Crystal  Space group  Method  Result
Zn2VPO6  R3  r2SCAN+U  density 5.62 g/cm³; energy above competing phases 241 meV/atom
CaRu2Al2B  P4/mmm  r2SCAN+rVV10  density 5.29 g/cm³; energy above competing phases 45 meV/atom; cohesive energy 5.42 eV/atom; states at Fermi level 0.36 per eV per atom